When an O atom (bonded to 4 Zn at 1.92 to 2.07 Å) in amorphous Ga-Zn-O with Ga:Zn = 1:5 (pristine, quenched model 6) is calculated with LAK on r²SCAN geometries (remark: such values missed their lab check; a learned potential made the glass), the ¹⁷O quadrupolar coupling constant C_Q is 2.65 MHz.